Calculated properties

clean GaAs(110), reaction Mg(C5H5)2(g) → MgC5H5* + C5H5* (dissociative adsorption; MgC5H5 goes to the As atom and C5H5 to the Ga atom) at two bonded surface atoms (bare Ga and bare As), 1.35 nm² cell by r2SCAN+rVV10 → formed Mg-As bond length in the final state (FS) 2.67 Å, formed C-Ga bond length in the final state (FS) 2.07 Å